{"compound": "In6Al2PtO8", "space_group": "Fm-3m", "method": "SevenNet-l3i5 (machine-learned potential)", "isotropic shear modulus μ (Hill approximation) [GPa]": 35.08, "E_VRH [GPa]": 96.37, "c11 [GPa]": 200.8, "c12 [GPa]": 90.00, "c44 [GPa]": 25.61, "frequency of the highest optical mode at Γ in the computed cell [cm⁻¹]": 557.7}